Task: estimate the r2SCAN+rVV10 result for the reaction O-H* + MoOF4 → O-MoOF3* + HF at a full inhibitor layer of acetic acid (bound by AcOH + OH* → C2H3O2* + H2O; 3.4 per nm²), less one molecule per cell, on a-SiO2 (4.1 OH/nm²) (1.45 nm² of surface per supercell) (remark: one patch of a glass that a learned potential made; the slab has a lower form).
Answer: Bader charge of the reacting O atom at the transition state -1.42 e, Bader charge of the reacting H atom at the transition state 0.69 e, Bader charge of the reacting Mo atom at the transition state 3.01 e and Bader charge of the reacting F atom at the transition state -0.72 e

Q: What does r2SCAN+rVV10 give for the reaction O-H* + Hf(MeCp)2Me(OMe) → O-Hf(MeCp)2(OMe)* + CH4 (Hf(MeCp)2Me(OMe) = methoxo(methyl)bis(methylcyclopentadienyl)hafnium) at a full inhibitor layer of bis(dimethylamino)dimethylsilane (bound by SiMe2(NMe2)2 + H* → SiC4H12N* + C2H7N; 1.7 per nm²) on a-HfO2 (6.7 OH/nm²) (1.19 nm² of surface per supercell) (remark: a surface atom is drawn up, over an unknown barrier; an unconfirmed saddle; one patch of a glass that a learned potential made)?
A: The Bader charge of the reacting O atom at the transition state is -1.30 e, the Bader charge of the reacting H atom at the transition state is 0.46 e, the Bader charge of the reacting Hf atom at the transition state is 2.37 e and the Bader charge of the reacting C atom at the transition state is -0.46 e.